crystal & space group & system & functional & remark & density of electronic states g(E) within roughly 0.2 eV on either side of the Fermi level [states/eV per atom] \\
\hline
TaWMo & Fmm2 & (100) surface, 6.4 Å film & r2SCAN & - & 1.220 \\
fcc gold & - & (111) face, 14.5 Å slab & PBE & - & 0.299 \\
Ba2Ca5 & C2/m & (100) surface, 13.1 Å film & LDA & - & 1.279 \\
TaNbAsP & Imm2 & (010) surface, 6.8 Å film & r2SCAN & - & 0.554 \\
AlSb & I-4m2 & (100) surface, 13.7 Å film & r2SCAN & - & 0.372 \\
Ga$_3$Ta$_2$ & P4/m, #83 & - & PBE & - & 0.494 \\
PbGe & F-43m & (110) surface, 11.4 Å film & WC & doubtful & 0.276 \\
Ta$_2$BP & R$\bar{3}$m, #166 & (11$\bar{2}$0) face, 8.3 Å slab & r2SCAN & - & 0.499 \\
WC-type niobium nitride & P$\bar{6}$m2, #187 & (11$\bar{2}$0) face, 7.3 Å slab & r2SCAN+rVV10 & - & 0.514 \\
Ni$_2$SrGe$_2$ & I4/mmm, #139 & (100) face, 6.3 Å slab & PBE & - & 0.490 \\
BaPtSi & P213 & (001) surface, 9.9 Å film & PBE & - & 0.505 \\
C49-titanium disilicide & - & (100) face, 3.5 Å slab & r2SCAN & - & 1.047 \\